Simulation summary

Formula  Space group  Functional  Result
barium bismuth oxide Ba₅Bi₂O₂  C2/m  HSE06  average distance between Bi and its 8 nearest neighbours 3.710 Å
BiF₁₆Fe₂Sb₃  Cm  HSE06  average distance between Bi and its 8 nearest neighbours 2.489 Å; average distance between Sb and its 8 nearest neighbours 2.482 Å